Simulation summary

According to hybrid DFT (HSE06), a neutral Sn vacancy (site 2 of 3) in Sr2Ir3AgSn4 [P-4m2] (30-atom cell) has a DOS within ~0.4 eV of EF of 0.503 states/eV per atom.
At the HISS level, cubic CoIrTiSi [F-43m, #216] (remark: not the ground state) shows a calculated largest energy gap near the Fermi level of 1.307 eV, a calculated energy gap between occupied and unoccupied states of 1.307 eV and a largest local magnetic moment (spin contribution) of 1.808 Bohr magnetons.
According to PET-OMat-S (machine-learned potential), Zr2NiAsP [P63/mmc] has a K0 of 146 GPa.
At the DFT (PBEsol) level, cubic InAuZr [F-43m, #216] shows a strong-absorption onset (α = 10 μm⁻¹) of 1.125 eV, a reflectivity at 589 nm of 56.22 %, a refractive index at 589 nm of 4.922, a 589 nm extinction coefficient of 3.147 and a 193 nm extinction coefficient of 2.219.
According to optB88-vdW, Pt_Mn (5-fold site) in η-manganese(II) nitride (1 in 24) has a DOS within ~0.4 eV of EF of 0.544 states/eV per atom, a spin polarisation near the Fermi level of 10.12 %, a total spin moment per cell of 4.671 Bohr magnetons and a largest local magnetic moment (spin contribution) of 3.543 Bohr magnetons.
At the r2SCAN+SOC level, a neutral Bi vacancy in Ti4C3Bi [R-3m] (32-atom cell, from the pure elements) (remark: doubtful: it includes the strain energy of another functional's geometry) shows an E_f of -0.28 eV.
At the hybrid DFT (HSE06) level, the (001) surface of YAu3 [Pmmn] (10.2 Å film) shows a DOS within ~0.2 eV of EF of 0.350 states/eV per atom.
According to DFT (r2SCAN), V_Li^{0} (site 1 of 2) in tetragonal AlTlLi2Se4 [I-4, #82] (32-atom cell) has a mean radial shift ⟨Δr⟩ of the defect's first neighbours (negative if inward) of -0.086 Å and a maximum host-atom displacement Δr_max of 0.088 Å.
According to DFT (r2SCAN), Cu_Ni in cubic NiNb3 [Pm-3n, #223] (1 in 8) has a DOS within ~0.4 eV of EF of 1.093 states/eV per atom.
According to r2SCAN+rVV10, Sn substituting for Sc in ScAlO3 perovskite [Pnma] (1 in 8) has a total spin moment per cell of 1 Bohr magnetons and a largest local magnetic moment (spin contribution) of 0.223 Bohr magnetons.
According to DFT (r2SCAN), the tetragonal SnAg2BeSe4 (100) surface [I-4, #82] (14.7 Å film) has a surface formation energy of 0.75 J m-2.
According to DFT (PBEsol), In_Au (site 4 of 5) in monoclinic Au5Sr4Ge3 [Cm, #8] (1 in 15) has a DOS within ~0.4 eV of EF of 0.357 states/eV per atom.
According to DFT (r2SCAN), the tetragonal Sn2Cu4Sr (101) surface [I4/mcm, #140] (5.6 Å film) has a surface formation energy of 0.93 J m-2.
According to r2SCAN+D3(BJ)-ATM, Si_Sn in cubic SnHgSrBa [F-43m, #216] (1 in 8) has a substitutional energy of 1.04 eV.
According to hybrid DFT (HSE06), the orthorhombic BiCuCa (010) surface [Pnma, #62] (9.2 Å film) has an ionisation energy of 3.53 eV.
According to hybrid DFT (HSE06), Ti3TaCu2 [P4/mmm] (remark: doubtful: this method may have relaxed the cell to another structure than the given one) has a V/N of 15.6 Å^3/atom.